Calculated properties

Formula; System; Theory; Remark; Quadrupole coupling C_Q of ⁶⁷Zn [MHz]; Field-gradient asymmetry η
amorphous InGaZnO4 of low density (5.24 g/cm³); "Zn atom (bonded to 4 O; 3.47 Å from the defect) at interstitial H (charge -1; as H on metal; nearest metals Zn at 1.7 Å, Zn at 1.8 Å, Zn at 3.5 Å, Ga at 3.6 Å and In at 3.7 Å)"; r2SCAN; "such values missed their lab check; a learned potential made the glass; usually not the lowest form at this charge; includes a lasting rearrangement of the glass; the sign means little, as η is near 1"; 27.5; 0.95